Computed values

Hf6Sn2P (space group P-62m) by r2SCAN -> bulk modulus 134 GPa
Ta4Pd (space group Fmmm) by r2SCAN -> bulk modulus 206 GPa
Y2Ni2Zn (space group C2/c) by r2SCAN -> bulk modulus 90 GPa
Bi3O4F (space group P2/c) by r2SCAN -> bulk modulus 34 GPa